With DFT (PBEsol), we obtain for Ru2Ni2CuAl5 (space group P2/m, #10) (+2.4% uniaxial deformation along [001]) a maximum distance from Al to its first-shell neighbors of 3.180 Å.